Calculated properties

Q: What does rev-vdW-DF2//r2SCAN+rVV10 give for the etch step H(g) → H (on its neighbour Ge), with none of the surface's bonds parted (the first reaction of H• near the Ge-Ge back bond of (*Ge)3GeCl) on Ge(111) capped by a monolayer of Cl, one on each topmost Ge (1.25 nm² cell) (remark: not checked against measurements)?
A: The initial-state adsorption energy E_ads (negative values indicate binding) is -0.06 eV and the reaction energy with the separated reactants as the zero of energy is -0.53 eV.

Q: What does HSE06-D3(BJ)//r2SCAN+rVV10 give for the reaction GeH4(g) → GeH3* + H* (dissociative adsorption) at facing atoms of two dimer rows (bare Si and bare Si) on clean silicon (001) surface with a 2×1 reconstruction (2.36 nm² cell) (remark: not checked against measurements)?
A: The binding energy before reaction (negative if bound) is -0.61 eV.